Calculated properties

Within vdW-DF3-opt1, the (100) face of scandium selenide Sc₂Se in Pnma (7.2 Å slab) (remark: doubtful: it includes the strain energy of another functional's geometry) is found to have a surface formation energy of 1.09 J/m2.
marcasite-type OsTe₂(010) (16.0 Å slab) was studied in HSE, where its electron affinity (EA) equals 4.73 eV.
Within MVS, intermetallic RuAl₂ in I4/mmm is found to have a median optical transition energy E_med of 3.644 eV.
Sr₂MnO₃Cl(100) in P4/nmm (9.6 Å slab) was studied in r²SCAN, where its work function Φ equals 3.41 eV.
Within GGA-PBEsol, Zn substituting for Ir (next to 1 Cr and 11 Ir) in CrIr8 in I4/mmm (1 in 24) is found to have a DOS within ~0.4 eV of E_F of 0.893 states/eV per atom.
Within HSE, intermetallic Pt₃Sn(0001) in P6₃/mmc (9.2 Å slab) is found to have a work function Φ of 5.27 eV.
The (10-11) surface of NiSn in P6/mmm (11.4 Å film) was studied in r²SCAN, where its surface formation energy equals 1.17 J/m2.
Au substituting for Cu in SrCu2O3 in Cmmm (1 in 12) was studied in vdW-DF2, where its DOS within ~0.4 eV of E_F equals 0.295 states/eV per atom.
Within r²SCAN, Ti4ZnInO2 in P-6m2 is found to have a DOS within ~0.4 eV of E_F of 0.662 states/eV per atom.
the calcium scandium platinum silicide Ca₂ScPt₄Si₃ in C222 was studied in GGA-PBEsol, where its unit-cell edge length a equals 5.833 Å, its cell parameter along the b axis equals 5.873 Å and its lattice parameter c equals 10.51 Å.
Measurements on TaN (phase not stated) find a work function of 4.3 eV (film, approximate, gate metal). Within GGA-PBEsol, θ-TaN(112̄0) in P6̄m2 (8.8 Å slab) is found to have a work function Φ of 4.50 eV.
A neutral Zn-on-Mg antisite (site 1 of 2) in Mg2Zn4SeTe5 in P3m1 (36-atom cell, from the pure elements) was studied in r2SCAN+D3(BJ)-ATM, where its E_f equals 0.93 eV.
Within HSE, Br_Te (site 3 of 4) in MgCd₅Se₂Te₄ in P3m1 (1 out of 12) (remark: doubtful: the k-mesh, or the interpolation on it, may be too coarse) is found to have a theoretical widest gap in the density of states around E_F of 1.275 eV.
Within MACE-MPA-0 (machine-learned potential), intermetallic Hf₆Zn₄InPb in I4/mmm is found to have an isotropic aggregate V_S of 1.764 km s⁻¹ and a Debye temperature (elastic) of 218.8 K.
Neutral V_S (6-fold site) in Sb₂STe₂ in Cm (30-atom supercell, referenced to the pure elements) was studied in PET-OMAD-S+D3(BJ) (machine-learned potential), where its E_f equals 1.76 eV.
intermetallic ZrNiAuAl in P6̄m2 was studied in r²SCAN, where its unit-cell edge length a equals 4.253 Å and its lattice parameter c equals 8.392 Å.